DFT results

With r2SCAN+rVV10, we obtain for Ge3 Pd1 Te4 in Imm2 a N(EF) of 0.27 per eV per atom.
With r²SCAN, we obtain for SrAuIn in Pnma a N(EF) of 0.40 per eV per atom.